First-principles data

Formula, Symmetry, Method, Volume [Å³/atom]
intermetallic Ti8Ru5Ir, "P1, triclinic", r2SCAN, 14.7